Calculations on Zn12Mn [Im-3, cubic] (on the lattice of MnAl12) with DFT-LDA yield a net magnetic moment of 0.20 μB/atom.

With MACE-MPA-0 (machine-learned potential), we obtain for ordered NiGe0.4Si0.6 [P2/m, monoclinic] (remark: without LO-TO splitting) a highest zone-center phonon frequency of 342 cm-1.

With GGA-PBEsol, we obtain for LiNbO3-type ZnSnO3 [R3c] a computed band gap of 1.25 eV. When it is measured, the band gap is 3.4 eV.

Calculations on Pb2Zn2SeTe3 [P3m1] with r2SCAN-L yield a hole mass (harmonic mean over directions) of 0.415 m_e.

With HSE06+D3, we obtain for fcc krypton [Fm-3m, cubic] (remark: doubtful) a hole mass (harmonic mean over directions) of 2.783 m_e.

With DFT-LDA, we obtain for MnLiCs2H6 [P-3m1, trigonal] a lowest optical phonon at the zone centre (negative if imaginary) of 47.27 cm⁻¹.

With GGA-PBEsol, we obtain for Pd2IrGe4 [P-1, triclinic] (remark: doubtful: it relaxed to a cell whose proportions differ from the given one's by over 8%) a volume of 16.2 Å³/atom.

Calculations on SnCs2BrCl3I2 [Aem2, orthorhombic] with r²SCAN yield a volume of 38.3 Å³/atom.

With revTPSS, we obtain for SnAg [P4mm, tetragonal] a volume of 21.1 Å³/atom.

Calculations on In4BPAs4 [Imm2, orthorhombic] with GFN1-xTB (tight binding) yield a lowest optical phonon at the zone centre (negative if imaginary) of -267.4 cm⁻¹.

With GGA-PBEsol, we obtain for NiBiNO [P4/nmm] a density of states within about 0.2 eV of the Fermi level of 0.254 states/eV per atom.

Calculations on ZnCu2SiTe4 [Aem2, orthorhombic] with r²SCAN yield a volume of 26.6 Å³/atom.

Calculations on NaBaPbNbO6 [F-43m] with TASK (remark: doubtful) yield a hole mass (harmonic mean over directions) of 1.521 m_e.

Calculations on NiCoFe2B4 [Pm, monoclinic] (Amm2 order) with TM yield a density of states within about 0.4 eV of the Fermi level of 0.458 states/eV per atom, a spin polarisation near the Fermi level of -2.47 % and a largest spin moment on one atom of 1.036 μB.

With r²SCAN, we obtain for Hg2Sn2SeTe3 [R-3m, rhombohedral] a formation energy of -0.17 eV/atom.

Calculations on Al3Rh2 [P-3m1, trigonal] with HSE yield a bulk modulus of 163 GPa.